DFT results

(101)-oriented α-cristobalite SiO2 with 4.9 single surface silanol groups per square nanometer, etch step (*NH)(*O)2SiF + HF(g) + HF(g) → (*NH)(*O)SiF2 + *OH + HF(g) (HF breaking the Si-O back bond, with a second HF as the proton's relay; NH in place of one of the site's O neighbours), lateral cell size: 1.63 nm² by transition-state theory on r2SCAN+rVV10 (remark: this method missed its lab check on barriers; a higher saddle may lie on the way) → decadic logarithm of the barrier-crossing rate constant in s⁻¹ from the adsorbed state at 25 °C -11.6, decadic logarithm of the barrier-crossing rate constant in s⁻¹ from the adsorbed state at 250 °C -1.7, decadic logarithm of the barrier-crossing rate constant in s⁻¹ from the adsorbed state at 600 °C 3.5
Si(100)-(2×1):H with one H on each dimer atom, etch step (*Si)2(*SiH)SiF + HF(g) + NH3(g) → (*Si)(*SiH)SiF2 + *SiH + NH3(g) (HF breaking the Si-Si back bond, with NH3 as the proton's relay), in-plane supercell area: 1.18 nm2 by transition-state theory on ωB97M-V//r2SCAN+rVV10 (remark: r2SCAN+rVV10 missed its lab check on barriers) → common logarithm of the elementary-step rate constant in s⁻¹ at 25 °C, referenced to the adsorbed state -2.6, common logarithm of the elementary-step rate constant in s⁻¹ at 250 °C, referenced to the adsorbed state 3.9, common logarithm of the elementary-step rate constant in s⁻¹ at 600 °C, referenced to the adsorbed state 7.3
H-covered Ge(001)-2×1, with its top layer of Si, reaction H* + H* → H2(g) (recombinative desorption) with one atom from each of two neighbouring top atoms that aren't dimerised (SiH-H and SiH-H), 2.56 nm² simulation cell by transition-state theory on HSE06-D3(BJ)//r2SCAN+rVV10 (remark: r2SCAN+rVV10 missed its lab check on barriers; a lower path may exist) → log₁₀ of the first-order rate constant for barrier crossing at 300 °C, in s⁻¹ -7.8, log₁₀ of the first-order rate constant for barrier crossing at 400 °C, in s⁻¹ -4.3, log₁₀ of the first-order rate constant for barrier crossing at 500 °C, in s⁻¹ -1.7